Simulation summary

methylated amorphous SiO<sub>2</sub> with 2.8 Si-CH<sub>3</sub>/nm² and 1.4 OH/nm² (model of SiOCH), reaction O-H* + SiH3(NiPr2) → O-SiH2(NiPr2)* + H2 (SiH3(NiPr2) = (diisopropylamino)silane), 1.45 nm² supercell by optB88-vdW//r2SCAN+rVV10 (remark: r2SCAN+rVV10 missed its lab check on barriers; one patch of a glass that a learned potential made; the slab may have a lower form) => activation barrier (from the adsorbed state) 1.65 eV, transition-state energy (relative to the separated reactants) 0.70 eV
amorphous Al2O3 with 7.2 OH per nm², reaction O-H* + Mo(MeCp)(CO)2(NO) → O-Mo(CO)2(NO)* + MeCpH (Mo(MeCp)(CO)2(NO) = dicarbonyl(methylcyclopentadienyl)(nitrosyl)molybdenum), 1.11 nm² cell by HSE06-D3(BJ)//r2SCAN+rVV10 (remark: r2SCAN+rVV10 missed its lab check on barriers; a higher saddle may lie on the way; crowded by its periodic images; one patch of a glass that a learned potential made; the slab has a lower form) => activation barrier (from the adsorbed state) 1.40 eV, transition-state energy (relative to the separated reactants) 0.21 eV
disordered RuO<sub>2</sub> layer on Ru(0001), with 3.8 OH per nm² (a model of ruthenium's native oxide), reaction O-H* + Hf(NMe2)4 → O-Hf(NMe2)3* + HNMe2 (Hf(NMe2)4 = tetrakis(dimethylamido)hafnium), 1.57 nm² supercell by RPBE//r2SCAN+rVV10 (remark: r2SCAN+rVV10 missed its lab check on barriers; a structure isn't fully relaxed; includes a change of the surface's moments; includes a rearrangement of the surface; its electronic state is in doubt; one patch of a glass that a learned potential made) => activation barrier (from the adsorbed state) -0.17 eV
Si(110):H, reaction CH3(g) + H* → CH4(g) (abstraction by a radical) at a surface Si atom, 1.25 nm² supercell by r2SCAN+rVV10 (remark: this method missed its lab check on barriers) => activation barrier (from the adsorbed state) 0.07 eV, transition-state energy (relative to the separated reactants) -0.04 eV, reverse barrier (from the adsorbed products) 1.24 eV, overall barrier (largest rise from any state to a later one, desorption included) 0.10 eV
clean TiN(100), reaction Ru(PhEt)(Et-chd) → Ru(PhEt)* + Et-chd* (Ru(PhEt)(Et-chd) = (1-ethyl-1,4-cyclohexadiene)(ethylbenzene)ruthenium) at a full inhibitor layer of bis(dimethylamino)dimethylsilane (bound by SiMe2(NMe2)2 → SiC4H12N* + C2H6N*; 1.1 per nm²), 1.78 nm² supercell by optB88-vdW//r2SCAN+rVV10 (remark: not checked against measurements; a spectator ligand has slipped on or left its metal; a structure isn't fully relaxed; from a constrained structure, not a true saddle; its electronic state is in doubt) => activation barrier (from the adsorbed state) 2.63 eV
Si0.5Ge0.5(100)-(2×1), with one H on each dimer atom, reaction Si-H* + SiH3Me → Si-SiH2Me* + H2 (SiH3Me = methylsilane), 1.22 nm² cell by r2SCAN+rVV10 (remark: this method missed its lab check on barriers; one random arrangement of the alloy; other bonds change too) => activation barrier (from the adsorbed state) 2.22 eV, transition-state energy (relative to the separated reactants) 1.97 eV
β-Si<sub>3</sub>N<sub>4</sub>(0001) with 6.0 OH/nm² and 6.0 NH/nm², reaction Hacac → acac* + H* (by O-H scission, opening one of the surface's Si-N bonds; Hacac = acetylacetone (enol)), 1.50 nm² supercell by ωB97M-V//r2SCAN+rVV10 (remark: r2SCAN+rVV10 missed its lab check on barriers; the slab has a lower form) => activation barrier (from the adsorbed state) 2.10 eV, transition-state energy (relative to the separated reactants) 1.25 eV
clean ruthenium (0001) surface, reaction MoCl5 → MoCl5* (between the inhibitors) at a full inhibitor layer of butanal (bound by butanal → C4H7O* + ½ H2; 3.8 per nm²), 1.57 nm² supercell by optB88-vdW//r2SCAN+rVV10 (remark: not checked against measurements; the adsorbed precursor is ionized, so this holds only at about one per cell; the top may be a constrained point on the way into the layer) => activation barrier (from the adsorbed state) 0.18 eV
hydroxylated wurtzite ZnO(10-10), with 3.0 terminal OH, 3.0 bridging OH and 3.0 H2O per nm², reaction O-H* + TiCl4 → O-TiCl3* + HCl (first ligand exchange), 1.34 nm² surface cell by ωB97M-V//r2SCAN+rVV10 (remark: r2SCAN+rVV10 missed its lab check on barriers; a lower path may exist; other bonds change too) => activation barrier (from the adsorbed state) 1.03 eV, transition-state energy (relative to the separated reactants) -0.71 eV, reverse barrier (from the adsorbed products) 0.85 eV, overall barrier (largest rise from any state to a later one, desorption included) 1.03 eV